First-principles data

Ru(0001) (clean surface), reaction Ru(EtCp)(NC4H4) → Ru(EtCp)* + NC4H4* (Ru(EtCp)(NC4H4) = (ethylcyclopentadienyl)(pyrrolyl)ruthenium) at a full inhibitor layer of bis(dimethylamino)dimethylsilane (bound by SiMe2(NMe2)2 → SiC6H17N2* + ½ H2; 1.9 per nm²), 1.57 nm² surface unit cell by rev-vdW-DF2//r2SCAN+rVV10 (remark: not checked against measurements; the inhibitors move aside, over an unknown barrier; the top may be a constrained point on the way into the layer) => transition-state energy referenced to the reactants at infinite separation 1.10 eV, ΔE‡ shift of the TS level by the inhibitor (inhibited − uninhibited, best site on each) 4.27 eV
cobalt monosilicide (P213, No. 198), slip along [110] on the (001) plane, interplanar spacing 1.28 Å at the slip plane by PBEsol on r2SCAN geometries (remark: not checked against measurements) => γ_usf with in-plane atomic positions held fixed and relaxation along the plane normal 2913 mJ/m²
bare a-InGaZnO4, surface Zn atom (bonded to 4 O; 1.6 Å below the adsorbate-free surface's top heavy atom) beside the adsorbed product of the step Ta(NMe2)5 → Ta(NMe2)4* + NMe2*, at a coverage of 0.86/nm² by HSE06 ΔSCF on r2SCAN+rVV10 geometries (remark: its lab check passed, but had no case like this; one small patch, and a learned potential made the glass; its calibration, in a metal, may not carry over; the product may have lower forms) => Zn 2p3/2 BE (vs. E_vac of the adsorbate-free surface, one-point calibration to experiment) 1027.20 eV
Pt(111) (clean surface), tetrakis(dimethylamido)hafnium adsorbed on a full inhibitor layer of acetylacetone (enol) (bound by Hacac → C5H7O2* + ½ H2; 2.4 per nm²), less one molecule per cell,, 1.67 nm² surface unit cell by transition-state theory on rev-vdW-DF2//r2SCAN+rVV10 (remark: not checked against measurements; with estimated vibrations) => kB T² d ln k_des/dT for molecular desorption at 250 °C 0.92 eV, common logarithm of k_des in s⁻¹ for the molecularly adsorbed species leaving intact at 150 °C 8.1, common logarithm of k_des in s⁻¹ for the molecularly adsorbed species leaving intact at 250 °C 10.2, common logarithm of k_des in s⁻¹ for the molecularly adsorbed species leaving intact at 350 °C 11.6
hexagonal zirconium ruthenium phosphide, r2SCAN lattice parameters and atomic positions by r2SCAN + SOC + Boltzmann transport with a constant relaxation time (remark: the same calculation in r2SCAN missed its lab check on Hall coefficients for a constant mean free path; a component's sign depends on the scattering that is assumed; so anisotropic that a polycrystal's value can lie far from the mean) => ordinary RH at 295 K (H ∥ a, low-field limit, negative if electron-like) -0.876 ×10⁻¹⁰ m³/C, ordinary Hall coefficient R0 in the low-field limit (T = 295 K, H ∥ c, negative for electrons) 18.4 ×10⁻¹⁰ m³/C, ordinary Hall effect (OHE) coefficient averaged over orientations at 295 K (weak field, negative for electrons) 5.56 ×10⁻¹⁰ m³/C
(100)-oriented HfF4 surface, ligand transfer F* + AlCl(CH3)2 → CH3* + AlFCl(CH3), which hands CH3 to a top Hf atom (originally bonded to 6 F), surface unit cell of 1.52 nm² by transition-state theory on r2SCAN+rVV10 (remark: this method missed its lab check on barriers; a higher saddle may lie on the way; a lower path may exist; the barrier may be largely the molecule's release from another site; the products lie above the transition state) => log10 of the rate coefficient in s⁻¹ for crossing the activation barrier from the adsorbed state, 150 °C -3.0, log10 of the rate coefficient in s⁻¹ for crossing the activation barrier from the adsorbed state, 250 °C -0.2, log10 of the rate coefficient in s⁻¹ for crossing the activation barrier from the adsorbed state, 350 °C 1.8
rutile SnO2 (P42/mnm), C on O's site, charge -1, spin 1/2, about C2v symmetry, nucleus: O with 3 Sn at 2.04 to 2.11 Å, 3.0 Å from the atom with the most spin, mean of 4 alike by r2SCAN on HSE06 geometries (remark: in a test radical the isotropic part was over 25% off the all-electron value) => ¹⁷O hyperfine coupling (Axx + Ayy + Azz)/3 -1.42 MHz, axial component of the ¹⁷O hyperfine tensor, (A∥ − A_iso)/2 -1.63 MHz
nickel monoaluminide (Pm-3m, No. 221), C atoms dispersed at random in the lattice interstices, concentration of 2.8 per 100 lattice sites, initially placed at the site identified by a DFT search by LDA on PBEsol geometries (remark: the interstitials may not be on their most stable site; many interstitials left their starting site) => g(EF), electronic density of states per atom at the Fermi level 0.36 states/(eV atom)
CuAl (C2/m), jump of one host Cu atom into a neighboring Cu vacancy, 2.54 Å jump with fractional vector 0.26, 0, 0.24, from the 2a Cu site to the 4i Cu site whose nearest neighbor is Al at 2.38 Å, cell with β = 125° by RPBE (remark: not checked against measurements) => saddle-point energy relative to the initial state 1.36 eV, backward hop barrier 1.23 eV
bare Ir(111) slab, O atom (in O3Ru; bonded to Ru) of reacted RuO4 (split into O3Ru (on Ir) and O (on Ir)), at a coverage of 0.98/nm² by r2SCAN ΔSCF on r2SCAN+rVV10 geometries (remark: not checked against measurements; other products may be lower) => O 1s binding energy shift relative to O bonded to Ru in gas-phase RuO4 (work function of the adsorbate-free surface added) -4.47 eV, initial-state term of ΔEB(O 1s) relative to O attached to Ru in RuO4 gas, after adding the work function Φ of the adsorbate-free surface -0.90 eV, O 1s BE shift due to final-state effects, referenced to O bound to Ru in RuO4 vapor (WF of the adsorbate-free surface added to the BE) -3.57 eV
silicon (Fd-3m, No. 227), ordered alloy formed by replacing 1 out of every 16 Si atoms with Pb, cell formula Si15Pb, SG F-43m, charge 0, tensile axis [111], other σij = 0 by DFT (r2SCAN) (remark: not checked against measurements; earlier instabilities weren't tested) => theoretical tensile strength, taken at the first true-stress peak 17.9 GPa, engineering strain at the peak of the tensile stress–strain curve 16.5 %, solute-induced relative change in the host's ideal strength in tension -16.2 %
MoO2I + HI abstraction channel of the gas-phase H + MoO2I2 reaction by ωB97X-D3(BJ) => charge on Mo in the first product from Hirshfeld population analysis 0.79 e, interatomic distance R(H-I) of the newly created bond in the second product 1.61 Å, MBO(H–I) for the new bond in the second product 0.99